Computed values

Within revTPSS, FeNiO2 (space group P4/mmm) (remark: doubtful: it includes the strain energy of another functional's geometry) is found to have a ΔE_mix vs. Fm-3m FeO and Fm-3m NiO of 20.20 meV atom⁻¹.